Computed values

reaction Co(iPr-dad)2* → Co(iPr-dad)* + iPr-dad* on Si-terminated CoSi2(111) precovered with 2.0 N(CH3)2 per nm², 1.49 nm² cell, iPr-dad: 1,4-diisopropyl-1,4-diazabutadiene
functional: harmonic transition-state theory on RPBE//rev-vdW-DF2
remark: the barrier may be too high, as the path starts above the reactants' lowest state; DFT didn't follow the whole path; may be too fast, as any rise to the separated fragments isn't counted
log10 of the reaction probability per collision from the gas (300 °C, if the layer doesn't block it): -51.8

reaction Al(CH3CH(CH2)CH3)3* → Al(CH3CH(CH2)CH3)2* + CH3CH(CH2)CH3* on Al-terminated θ-CuAl2(001) precovered with 5.5 I per nm², lateral cell area: 1.83 nm²
functional: harmonic transition-state theory on optB88-vdW//rev-vdW-DF2
remark: the same calculation in rev-vdW-DF2 missed its lab check on clean surfaces' barriers; the surface itself rearranges; the layer rearranges into a higher form than its reference, and a lower one may exist; the search may have missed a lower arrangement of the layer; only an estimate, as no saddle converged; may be too fast, as any rise to the separated fragments isn't counted
log10 of the reaction probability per collision from the gas (300 °C, if the layer doesn't block it): -5.9

the reaction RhCl3* → RhCl2* + Cl* on Al/Rh-terminated RhAl(110) precovered with 15.8 Rh per nm², 1.01 nm² cell
functional: harmonic transition-state theory on RPBE//rev-vdW-DF2
remark: the surface itself rearranges; may be too fast, as any rise to the separated fragments isn't counted
log10 of the reaction probability per collision from the gas (300 °C): 0.0

SiH3Cl* → SiH3* + Cl* on Si-terminated C54-TiSi2(111) with 15.4 F/nm² preadsorbed, lateral cell area: 1.36 nm²
functional: harmonic transition-state theory on rev-vdW-DF2
remark: this method missed its lab check on clean surfaces' barriers; the layer has a lower arrangement that the search missed; the barrier may be too high, as the path starts above the reactants' lowest state; the surface itself rearranges; counts from the reactant's rearranged layer; the top may be too high, as its layer is in a higher form than the reactant's; may include a further rebuilding of the surface
log10 of the reaction probability per collision from the gas (300 °C, if the layer doesn't block it): -18.7